Calculated properties

amorphous HfO2 with 6.7 OH per nm², Si atom (bonded to O and 3 C) of intact adsorbed SiMe3(OH), coverage 0.84 per nm² by HSE06 ΔSCF on r2SCAN+rVV10 geometries (remark: its lab check passed, but had no case like this; one small patch, and a learned potential made the glass) => Si 2p3/2 binding energy (referenced to the vacuum level of the adsorbate-free surface, calibrated to one measured line) 105.82 eV
CuInP2S6-type monolayer of CuInP2Se6, at +1% biaxial strain, uniform polarization reversal at fixed lattice, starting with the dipole pointing up, s is the path length over all atoms by r2SCAN+rVV10 (remark: not checked against measurements) => relative energy ΔE at path coordinate s = 0.24 Å 17.4 meV per 10-atom cell, relative energy ΔE at path coordinate s = 0.48 Å 55.0 meV per 10-atom cell, relative energy ΔE at path coordinate s = 0.73 Å 93.1 meV per 10-atom cell, relative energy ΔE at path coordinate s = 1.01 Å 123.6 meV per 10-atom cell, relative energy ΔE at path coordinate s = 1.25 Å 136.2 meV per 10-atom cell, relative energy ΔE at path coordinate s = 1.51 Å 136.6 meV per 10-atom cell
MgO (Fm-3m), B on Mg's site next to Li on Mg's site, in its lowest form at each charge by DD-r2SCAN (remark: not checked against measurements) => acceptor level (0/−) above E_v 7.45 eV, shift per unit pressure of the (0/-1) defect level measured from the valence band edge, E_T − E_V 4 meV/GPa, pressure coefficient of the energy separation from the (0/-1) level up to the CBM 61 meV/GPa
adsorbate-free Si(001)-(2x1), gain peak (mostly the Ge-H stretch of GeH bonded to three Si) in the infrared difference spectrum (after less before, reacting groups only, field normal to the surface, 20 cm-1 line width) of the step SiH2Cl2(g) → SiHCl2* + H* (at neighbouring atoms of two dimers in one row (bare Ge and bare Ge)), lateral cell size 2.4 nm² by r2SCAN+rVV10 (remark: not checked against measurements; the product may have lower forms) => gain in integrated IR intensity per cell, taken as that of one line of matching height 15 km/mol
bare diamond(100) with symmetric dimers (2×1), etch step XeF2(g) → F (on 1 C) + XeF (on 1 C) (XeF2 breaking its Xe-F bond), periodic slab with a lateral area of 1.01 nm² by r2SCAN+rVV10 (remark: r2SCAN+rVV10's magnetism here may be an artefact; charges from the smooth valence density) => Σq_Bader (gas-derived atoms, TS) -0.18 e, Bader charge summed over all atoms from the incoming gas in the adsorbed-product configuration -0.56 e
gas-phase ion-pair formation e⁻ + Ti(tBu)(OMe)3 → Ti(tBu)(OMe)2⁺ + OCH3⁻ + e⁻ by ωB97M-V//ωB97X-D3(BJ) (remark: not checked against measurements) => thermochemical threshold E_th(0 K) 8.92 eV
OH⁻-mediated cleavage of the Si–N bond in the Si-rich SiN_x cluster Si(SiH3)2(NH2)–NHSiH3 in aqueous solution, plus 3 explicit H2O, etchant conc. 1 M, proceeding associatively by ωB97M-V/SMD//B3LYP-D4 (remark: this method missed its lab check; ωB97M-V's Si-N barriers are far below those from measured etch rates) => effective activation Gibbs energy at 25 °C (maximum rise above the lowest preceding minimum, reactants included) 54.0 kJ mol⁻¹, common logarithm of the transition-state theory (TST) rate per bond per second in 1 molar etchant at 25 °C 3.3, base-10 logarithm of the second-order rate constant per bond in L/(mol·s) from the Eyring equation at 25 °C and infinite dilution 3.3
(Mg, Ti) co-doped layered hexagonal Al0.75Sc0.25N with 8.33% Mg and 8.33% Ti on the cation sites, layers held flat, fully relaxed Al28Sc12Ti4Mg4N48 supercell, one special quasi-random structure by LDA (remark: not checked against measurements) => total energy difference with respect to the wurtzite phase 2.2 meV per formula unit
elementary step N2O* → N2* + O* on the Ru(0001) surface precovered by 1.9 chd nm⁻², 1.59 nm² cell, chd: 1,3-cyclohexadiene by optB88-vdW//rev-vdW-DF2 (remark: not checked against measurements) => ΔE_r (each adsorbed species calculated separately) -2.88 eV
In-Zn-O in the amorphous phase (In:Zn at. ratio 1:2), O atom (bonded to 4 Zn; 2.95 Å from the defect) at interstitial H (charge -1; as a hydroxyl; nearest metals Zn at 2.2 Å, Zn at 2.4 Å, Zn at 2.5 Å, Zn at 2.5 Å and Zn at 2.6 Å) by LAK on r2SCAN geometries (remark: such values missed their lab check; a learned potential made the glass; it may ionize in a larger cell; metals trap two of the electrons, and in HSE06 such forms are almost never as stable as charge +1; includes a lasting rearrangement of the glass) => ¹⁷O quadrupole coupling C_Q (eQV_zz/h) -2.31 MHz
bare rutile GeO2(110), ordered monolayer of the thiol C18H38S (R-SH → RS* + H*, R = octadecyl, H* on a surface anion) by optB88-vdW on rev-vdW-DF2 geometries (remark: this kind of calculation missed its lab check; sensitive to the slab's thickness; at one density or more, not every molecule is bonded to the surface; at one density or more, protons moved, so the layer isn't quite the equation's product) => grafting density giving the lowest per-molecule energy (of 2.8, 3.74 and 4.2) 2.80 molecules/nm²
regular As-As bond + O, near the Al2O3/In0.5Ga0.5As(001) interface, As-terminated, 1.2 Å inside the In0.5Ga0.5As from interface 1, where its top As-terminated (001) surface meets Al2O3 by HISS (remark: one site in one model; includes a wider rearrangement of the stack; the same calculation in HSE06 missed its lab check) => +1/0 CTL relative to the In0.5Ga0.5As VBM 0.19 eV
zinc-blende GaAs (F-43m), Pd on Ga's site, in its lowest form at each charge by HSE06 (remark: the spin is unsure) => formation enthalpy change ΔH_f of the defect (q = +1, E_F = E_VBM) at -1.5% hydrostatic volumetric strain -1 meV, formation enthalpy change ΔH_f of the defect (q = +1, E_F = E_VBM) at +1.5% hydrostatic volumetric strain 0 meV, E_f(ε) − E_f(0) for charge state q = +1 with E_F at the VBM, biaxial strain ε = -2% in the (001) plane, most favorable orientation -5 meV, E_f(ε) − E_f(0) for charge state q = +1 with E_F at the VBM, biaxial strain ε = +2% in the (001) plane, most favorable orientation 10 meV, ΔE_form (-1% strain, uniaxial stress ∥ [110], q = +1, E_F at VBM, most stable orientation) 9 meV, ΔE_form (+1% strain, uniaxial stress ∥ [110], q = +1, E_F at VBM, most stable orientation) 3 meV
Ge(001)-(2×1), bare except at the reaction site, reaction SiHCl2* → SiHCl* + Cl* (decomposition of an adsorbed fragment; the group's Cl moves to a surface Ge atom that is bonded to its site, and its Si atom bonds to a surface Ge atom that is bonded to its site) at neighbouring atoms of two dimers in one row (Ge-SiHCl2 and Ge-H), 2.56 nm² slab cell by r2SCAN+rVV10 (remark: the reference surface relaxed to a lower form) => d(Cl–Ge) at the TS (bond formed) 2.37 Å, d(Si–Ge) at the TS (bond formed) 2.58 Å, d(Si–Cl) at the TS (bond cleaved) 2.48 Å, minimum possible magnitude of the imaginary frequency at the saddle point 92 1/cm
AlRu (Pm-3m, no. 221), randomly distributed substitutional Zr on Al sites, concentration 6% on the aluminum sublattice, 2.8 per 100 sites overall, frozen ions, orientationally averaged by PBEsol + Kubo-Greenwood => residual resistivity ρ_0 12.6 micro-ohm cm, concentration-normalised residual resistivity of the defects 4.5 μΩ cm per % of sites
polar o-phase (Pca21) Hf0.5Zr0.5O2 (111) layer between two grounded Pt (111) contacts, 6 cation planes thick, ordered alloy, fcc Pt strained to fit the film, abrupt single-domain model, polarization counted from cubic fluorite, with 1/2 N added for each outermost cation at its top interface, polarized toward the top interface by PBEsol on r2SCAN+rVV10 geometries (remark: not checked against measurements; an electrode reconstructed; an electrode reconstructed in the reference capacitor) => shift in the top-electrode electron injection barrier, referenced to the stoichiometric interface -0.28 eV